Computed values

Within r²SCAN+rVV10, copper(II) tetracyanoborate (C2/m) is found to have an energy separation between the spin-up and spin-down valence band maxima of 0.69 eV and a conduction band edge splitting ΔE_c between spin channels of 2.67 eV.
Within r²SCAN+rVV10, Eu₂KCsSb₂ (P4mm) is found to have an energy separation between the spin-up and spin-down valence band maxima of 1.06 eV and a conduction band edge splitting ΔE_c between spin channels of 0.54 eV.
Within r²SCAN+U, NpNa₃F₈ (I4/mmm) is found to have an energy separation between the spin-up and spin-down valence band maxima of 0.93 eV and a conduction band edge splitting ΔE_c between spin channels of 1.33 eV.
EuAt₂·2H₂O (C2/c) was studied in r2SCAN, where its energy separation between the spin-up and spin-down valence band maxima equals 1.59 eV and its conduction band edge splitting ΔE_c between spin channels equals 0.26 eV.
Within r²SCAN+U, Pd₂CoF₉ (C2) is found to have an energy separation between the spin-up and spin-down valence band maxima of 1.12 eV and a conduction band edge splitting ΔE_c between spin channels of 0.32 eV.
Within r²SCAN+U, Tl2HgPuCl6 (R3) is found to have an energy separation between the spin-up and spin-down valence band maxima of 0.03 eV and a conduction band edge splitting ΔE_c between spin channels of 1.08 eV.
Within r2SCAN, Gd3CuSnS7 (P63) is found to have an energy separation between the spin-up and spin-down valence band maxima of 0.04 eV and a conduction band edge splitting ΔE_c between spin channels of 0.02 eV.
Within r²SCAN+U, V₃TiO₈ (Cc) is found to have an energy separation between the spin-up and spin-down valence band maxima of 2.20 eV and a conduction band edge splitting ΔE_c between spin channels of 0.84 eV.
Pu₃K₄SbTe₈ (R-3m) was studied in r²SCAN+rVV10, where its energy separation between the spin-up and spin-down valence band maxima equals 0.48 eV and its conduction band edge splitting ΔE_c between spin channels equals 0.59 eV.
VRbBr₅ (Imm2) was studied in r²SCAN+U+rVV10, where its energy separation between the spin-up and spin-down valence band maxima equals 0.12 eV and its conduction band edge splitting ΔE_c between spin channels equals 0.85 eV.
Within r²SCAN+U, Cs3SrPu2Cl9 (P-3m1) is found to have an energy separation between the spin-up and spin-down valence band maxima of 5.18 eV and a conduction band edge splitting ΔE_c between spin channels of 0.15 eV.
Ag5CrBr8 (Cmmm) was studied in r²SCAN+U+rVV10, where its energy separation between the spin-up and spin-down valence band maxima equals 0.05 eV and its conduction band edge splitting ΔE_c between spin channels equals 0.95 eV.